Computed values

* amorphous Al2O3 with 7.2 OH per nm², surface Al atom (bonded to 3 O, and to N of the adsorbate; 0.7 Å below the adsorbate-free surface's top heavy atom) beside intact adsorbed NH, coverage 0.90 per nm²: HSE06 ΔSCF on r2SCAN+rVV10 geometries (remark: one small patch, and a learned potential made the glass; the surface is metastable, as it has a lower form; at best metastable, as a reacted form is lower; a bond of the surface opens) ΔBE(Al 2p3/2) vs. the substrate peak 0.08 eV
* reaction Ru(Me-amd)2(CO)* → Ru(Me-amd)(CO)* + Me-amd* on Ru(10-11), Me-amd: N,N'-dimethylacetamidinate: rev-vdW-DF2 Ru-N bond length in the transition state (breaking bond) 2.52 Å, imaginary frequency of the transition state (magnitude, rigid slab) 99 cm⁻¹, q_Bader(ads) at the TS -0.86 e, zero-point energy contribution to the forward activation barrier -0.03 eV